With HSE06 ΔSCF, we obtain for a Ge atom (bonded to 1 O at 1.78 Å and 3 Ge at 2.47 to 2.54 Å; 1.5 Å from the defect's centre; 1.2 Å into the Ge from the interface) at an O vacancy (charge 0; 0.1 Å into the amorphous GeO2 from the interface) in a stack of GeO$_{2}$/Ge(001) (remark: atoms' shifts narrowly missed their lab check; one small model of the interface) a core-level Ge 2p binding-energy shift (relative to the mean line inside the Ge without the defect) of 0.64 eV.
With rev-vdW-DF2, we obtain for Al(N(CH3)2)3 adsorbed on Al/Sc-terminated Al3Sc(111) precovered with 10.3 Sc per nm² (2.03 nm² cell) (remark: the surface itself rearranges) a net Bader charge on the adsorbate of -1.54 e, a work function change on adsorption of -0.61 eV and a highest harmonic wavenumber of the adsorbate of 3042 cm-1.
With rev-vdW-DF2//r²SCAN+rVV10, we obtain for the reaction Si(SiH3)4(g) → Si(SiH3)3* + SiH3* (dissociative adsorption; the two halves go to facing atoms of two dimer rows) at whichever two nearby dimer atoms give the lowest path (bare Ge and bare Ge) on clean Ge(001)-2×1 (2.56 nm² cell) (remark: not checked against measurements) an adsorption energy before reaction (negative if bound) of -0.74 eV, a reaction energy (from the separated reactants to the product) of -1.68 eV and a reaction energy (from the separated reactants to the product, at the best site found) of -2.03 eV.
Calculations on the transition state for B diffusion into Si-terminated PtSi(011) (axes b < a < c, 1.3 B atoms/nm², between its most stable site on the surface and that up to 2.37 Å deep) with rev-vdW-DF2 (remark: the saddle leads to a state with a displaced host atom) yield a height of B above the clean surface's top atoms of -0.72 Å, a distance from B to the nearest Si of 2.04 Å, a distance from B to the nearest Pt of 2.08 Å and a Bader charge of B of -0.34 e.
With HSE06, we obtain for Be on C's site in C in Fd-3m (charge 0, spin 1, about Cs symmetry, nucleus: C with 3 C at 1.49 to 1.52 Å and 1 Be at 1.64 Å, 2.74 Å from the atom with the most spin) an isotropic ¹³C hyperfine coupling a of 18.6 MHz, an axial ¹³C hyperfine coupling b (A∥ = a + 2b) of 9.76 MHz, a net spin on the atom (in its Voronoi cell) of 0.154 electrons, a net s spin on the atom (in its PAW sphere) of 0.008 electrons and a net p spin on the atom (in its PAW sphere) of 0.106 electrons.
With PBE0-D3(BJ)/SMD//B3LYP-D4, we obtain for Si–Si bond cleavage in the SiGe cluster model Si(OH)$_{3}$-Si(SiH$_{3}$)(GeH$_{3}$)$_{2}$ by F⁻ in aqueous solution (3 further explicit waters, etchant at 1 mol/L, associative path) (remark: this method missed its lab check) a Gibbs energy of the product complex relative to the separated reactants (25 °C) of -52.2 kJ/mol.
Calculations on the reaction OH(surface) + HBr(g) → Br(surface) + H2O(g) on hydroxylated monoclinic ZrO$_{2}$(001) surface bearing 7.5 bridging OH/nm², after 1.9 OH/nm² were substituted by Br (1.07 nm² cell) with RPBE//r²SCAN+rVV10 (remark: not checked against measurements) yield a mean reaction energy (from zero up to this coverage) of -0.09 eV and a mean reaction energy (from 0.9 per nm² up to this coverage) of -0.26 eV.
With r²SCAN + Kubo-Greenwood on PBEsol geometries, we obtain for randomly placed Ag atoms on Mo sites in Mo in Im-3m (6.0 per 100 lattice sites, atoms at rest, averaged over directions) a residual resistivity of 36.0 μΩ cm and a residual resistivity per defect concentration of 6.0 μΩ cm per % of sites.
Calculations on atomic fluorine adsorbed on suspended monolayer 2H-WS$_{2}$ subjected to 4% equibiaxial tension with r²SCAN+rVV10+SOC (remark: such values missed their lab check) yield a transition level above valence band (+1/0) of 0.22 eV, a transition level below conduction band (+1/0) of 0.76 eV, a transition level relative to the vacuum level (+1/0) of -5.45 eV, a transition level above valence band (0/-1) of 0.75 eV, a transition level below conduction band (0/-1) of 0.24 eV and a transition level relative to the vacuum level (0/-1) of -4.92 eV.
With PW6B95-D3(BJ)//ωB97X-D3(BJ), we obtain for the gas-phase protolysis Ru(dmpd)2 + HI → Ru(dmpd)I + Hdmpd (Hdmpd: 2,4-dimethyl-1,3-pentadiene, dmpd: 2,4-dimethylpentadienyl) (remark: the same calculation in ωB97M-V missed its lab check on activation energies) a transition-state enthalpy at 298 K (relative to the separated reactants, singlet path, step 2 of 2) of -1.9 kJ/mol.
Calculations on an In atom (bonded to 5 O; 3.41 Å from the defect) at interstitial H (charge -1; as a hydroxyl; nearest metals Zn at 2.4 Å, Ga at 2.5 Å, Zn at 2.6 Å, Ga at 2.6 Å and In at 3.1 Å) in In-Ga-Zn oxide (amorphous, 1:4:1 metal atomic ratio) with r2SCAN (remark: such values missed their lab check, which had only other elements; a learned potential made the glass; metals trap two of the electrons, and in HSE06 such forms are almost never as stable as charge +1; includes a lasting rearrangement of the glass) yield a quadrupole coupling C_Q of ¹¹⁵In of -200 MHz and a field-gradient asymmetry η of 0.63.
With RPBE//rev-vdW-DF2, we obtain for CH$_{2}$ adsorbate on Rh(111) predosed with 1.3 hfac per square nanometre (1.57 nm² cell, hfac: hexafluoroacetylacetonate) (remark: the same calculation in rev-vdW-DF2 missed its lab check on clean surfaces) a formation energy (against CH4(g) and H2(g)) of 1.22 eV.
With ωB97X-D3(BJ), we obtain for the reactant complex of the gas-phase abstraction Ni(tmeda)Cl2 + Cl → Ni(CH3N(CH2)CH2CH2N(CH3)CH3)Cl2 + HCl (doublet; tmeda: tetramethylethylenediamine) (remark: spin-contaminated) a C-H distance (bond that the reaction breaks) of 1.10 Å, a C-H Mayer bond order (bond that the reaction breaks) of 0.94, a Cl-H distance (bond that the reaction forms) of 2.75 Å and a Cl-H Mayer bond order (bond that the reaction forms) of 0.02.
Calculations on an O vacancy with added H and F near the interface of SiO2 on Si0.75Ge0.25(001) strained to Si (0.3 Å into the Si0.75Ge0.25 from interface 1) with HSE06 (remark: one site in one model; one charge is only metastable; this method missed its lab check) yield a transition level above valence band of Si0.75Ge0.25 (+2/0) of -0.68 eV and a transition level above valence band of Si0.75Ge0.25 (+1/0) of -1.87 eV.
With rev-vdW-DF2, we obtain for the decomposition SiI$_{2}$N(CH$_{3}$)$_{2}$* → N(CH$_{3}$)$_{2}$* + SiI$_{2}$* on Si/Ti-terminated C54-structured TiSi$_{2}$(131) (axes a < b < c) (remark: not checked against measurements; an adsorbate has partly split) a reaction energy (each species adsorbed separately) of 0.19 eV.
Calculations on a Ga atom (neighbours O at 1.81, 1.82, 1.85 and 1.87 Å; nearest metal Ga at 3.14 Å; 2.42 Å from the defect) at interstitial H (charge +1; as a hydroxyl; nearest metals Ga at 2.4 Å, Ga at 2.5 Å, In at 3.0 Å, Ga at 3.2 Å and Ga at 3.3 Å) in amorphous In-Ga oxide (In:Ga = 1:2) with HSE06 on r²SCAN geometries (remark: such values missed their lab check; a learned potential made the glass; includes a lasting rearrangement of the glass) yield a quadrupole coupling C_Q of ⁷¹Ga of 9.9 MHz and a field-gradient asymmetry η of 0.73.